{"compound": "Si0.5Ge0.5(100), with OH on each dimer's Si and H on its Ge, on alternate sides of the row", "system": "Ru atom (bonded to 4 O) of intact adsorbed RuO4, coverage 0.82 per nm²", "method": "PBEsol ΔSCF on r2SCAN+rVV10 geometries", "remark": "its lab check passed, but had no case like this; one random arrangement of the alloy; its calibration, in a metal, may not carry over; at best metastable, as a reacted form is lower; a bond of the surface opens; less sure, as electrons probably drifted into a level that the hole pulls down; functionals disagree widely; less sure for a transition metal in a compound", "Ru 3d5/2 core-level binding energy (CLBE, from the surface's pre-adsorption vacuum level, aligned to one measured peak) [eV]": 288.06}
{"compound": "clean Ru(0001)", "system": "surface Ru atom (bonded to 9 Ru, and to Ru of the adsorbate; level with the adsorbate-free surface's top heavy atom; one of 3 alike) beside intact adsorbed (benzene)(1,3-cyclohexadiene)ruthenium, adsorbed at a surface density of 0.99 × 10¹⁴ per cm²", "method": "PBEsol ΔSCF on r2SCAN+rVV10 geometries", "remark": "its lab check passed, but had no case like this; partly dissociated, with a bond stretched by over 18%", "Ru 3d5/2 core-level binding energy (CLBE, Fermi-level reference, aligned to one measured peak) [eV]": 279.78, "E_B(Ru 3d5/2) − E_B(substrate Ru 3d5/2) [eV]": -0.22}